DFT results

CuAl2 (space group #140), C16, tension ∥ [100], all other σij = 0; DFT-r2SCAN (remark: this method missed its lab check); ideal tensile strength σ_ideal at the first Cauchy stress maximum 11.9 GPa; ideal strength normalized by Young's modulus 0.074
VAl3 (space group #139), D0₂₂, ideal tension in [100], relaxed transverse and shear stresses; DFT-PBEsol (remark: the same calculation in r2SCAN missed its lab check; in r2SCAN an instability sets in before the peak); ideal tensile strength σ_ideal at the first Cauchy stress maximum 18.4 GPa
WC (space group #187), WC structure, uniaxial tensile stress along [2-1-10] superimposed on a constant 2 GPa hydrostatic tension, stress and strain measured from the hydrostatically prestressed state; DFT-PBEsol (remark: not checked against measurements); ideal tensile strength σ_ideal at the first Cauchy stress maximum 65.5 GPa; engineering tensile strain at peak stress 22.5 %
pristine fcc Cu, uniaxial tension normal to (513) at 0 K, lateral lattice fixed, no shear, minimal cell (slip suppressed); RPBE (remark: not checked against measurements); ideal tensile strength (maximum normal stress) 16.9 GPa
interstitial O at the Σ5 (310)[001] symmetric tilt grain boundary in bcc Mo, 1 O per 0.31 nm² of GB, tension ⊥ GB, 0 K, fixed lateral cell, 52-site bicrystal, min. lateral size 5.2 Å, GB–GB distance 13 Å; DFT-r2SCAN (remark: not checked against measurements; a rearranged structure's, as it gave way in part first, so it may depend much on the loading steps; usually a few % past an instability); ideal tensile strength (maximum normal stress) 25.6 GPa
BAs (space group F-43m), under a constant hydrostatic pressure of 8 GPa, in tension along [100], other stresses relaxed, stress and strain counted from the hydrostatic state; HSE06 on r2SCAN geometries (remark: not checked against measurements); ideal tensile strength (ITS) estimate at the critical strain from r2SCAN 65.5 GPa
Ti2N (space group #136), anti-rutile-type structure, in tension along [100], other stresses relaxed; DFT-r2SCAN (remark: this method missed its lab check); ideal tensile strength σ_ideal at the first Cauchy stress maximum 30.1 GPa; ideal strength normalized by Young's modulus 0.210
TiAl (space group #123), L10 phase, relaxed tension in the [110] direction; RPBE (remark: the same calculation in r2SCAN missed its lab check; in r2SCAN an instability sets in before the peak); ideal tensile strength σ_ideal at the first Cauchy stress maximum 9.68 GPa
InN (space group #186), wurtzite phase, under uniaxial tensile stress in the [2-1-10] direction; HSE06 on r2SCAN geometries (remark: the same calculation in r2SCAN missed its lab check); ideal tensile strength (ITS) estimate at the critical strain from r2SCAN 21.8 GPa
fcc-Ir Σ3 (112)/[1-10] STGB, 32-site bicrystal supercell, smallest width 2.7 Å, 13 Å between boundaries, stretched along the boundary normal at 0 K with lateral dimensions fixed, 450 eV energy cutoff; DFT-PBEsol (remark: not checked against measurements; usually a few % past an instability); ideal tensile strength (maximum normal stress) 39.2 GPa
TiO2 (space group P42/mnm), rutile-type structure, in tension along [110], other stresses relaxed; DFT-r2SCAN (remark: this method missed its lab check; in r2SCAN an instability sets in before the peak); ideal tensile strength σ_ideal at the first Cauchy stress maximum 30.0 GPa; ideal strength normalized by Young's modulus 0.071
TaN (space group #187), WC prototype, [2-1-13] tensile loading, all other stresses zero; DFT-r2SCAN (remark: this method missed its lab check; in r2SCAN an instability sets in before the peak); ideal tensile strength σ_ideal at the first Cauchy stress maximum 48.8 GPa; ideal strength normalized by Young's modulus 0.079